bare (0001) face of ruthenium, RuO4 adsorbed on a full inhibitor layer of trimethoxy(propyl)silane (bound by Si(nPr)(OMe)3 → SiC6H15O3* + ½ H2; 1.9 per nm²), supercell area 1.57 nm², p_gas = 10 Pa by transition-state theory on optB88-vdW//r²SCAN+rVV10 (remark: not checked against measurements; its electronic state is in doubt; with estimated vibrations) → log10(equilibrium coverage) of the molecularly adsorbed species at 250 °C, as a fraction of sites and with reactions neglected 0.0